First-principles data

We ran r2SCAN on Nb2Pd4Pt (C2/m) and found that its reflectance at 450 nm is 59 %, its reflectance at 550 nm is 55 %, its reflectance at 633 nm is 54 % and its reflectance at 650 nm is 55 %.

When MgRuPtGa (F-43m, No. 216) is calculated with r2SCAN, the reflectance at 450 nm is 44 %, the reflectance at 550 nm is 50 %, the reflectance at 633 nm is 51 % and the reflectance at 650 nm is 51 %.

We ran r2SCAN on Fe4CoPt3 (I4/mmm, No. 139) and found that its reflectance at 450 nm is 59 %, its reflectance at 550 nm is 59 %, its reflectance at 633 nm is 58 % and its reflectance at 650 nm is 57 %.

When ZrRu3C (Pm-3m, No. 221) is calculated with r2SCAN, the reflectance at 450 nm is 56 %, the reflectance at 550 nm is 49 %, the reflectance at 633 nm is 48 % and the reflectance at 650 nm is 48 %.

When Ti2Ta4Nb (P-1) is calculated with r2SCAN, the reflectance at 450 nm is 48 %, the reflectance at 550 nm is 48 %, the reflectance at 633 nm is 55 % and the reflectance at 650 nm is 58 %.

When Ba6Au5Ge (Cmmm, No. 65) is calculated with r2SCAN, the reflectance at 450 nm is 29 %, the reflectance at 550 nm is 39 %, the reflectance at 633 nm is 54 % and the reflectance at 650 nm is 56 %.

When Sr2AmVO6 (Fm-3m) is calculated with r2SCAN, the reflectance at 450 nm is 15 %, the reflectance at 550 nm is 8 %, the reflectance at 633 nm is 8 % and the reflectance at 650 nm is 9 %.

We ran r2SCAN on RuZn2 (I41/amd) and found that its reflectance at 450 nm is 50 %, its reflectance at 550 nm is 46 %, its reflectance at 633 nm is 46 % and its reflectance at 650 nm is 46 %.

When Mg2Pd4Cu3 (C2/m, No. 12) is calculated with r2SCAN, the reflectance at 450 nm is 55 %, the reflectance at 550 nm is 59 %, the reflectance at 633 nm is 62 % and the reflectance at 650 nm is 63 %.

When LaPd2Al4Si (P4/nmm, No. 129) is calculated with r2SCAN, the reflectance at 450 nm is 48 %, the reflectance at 550 nm is 47 %, the reflectance at 633 nm is 48 % and the reflectance at 650 nm is 48 %.

When ordered ScGa0.2Al0.8 (P4/mmm, No. 123) is calculated with r2SCAN, the reflectance at 450 nm is 56 %, the reflectance at 550 nm is 60 %, the reflectance at 633 nm is 61 % and the reflectance at 650 nm is 61 %.

When SrNiZn11 (C2/m, No. 12) is calculated with r2SCAN, the reflectance at 450 nm is 68 %, the reflectance at 550 nm is 68 %, the reflectance at 633 nm is 65 % and the reflectance at 650 nm is 65 %.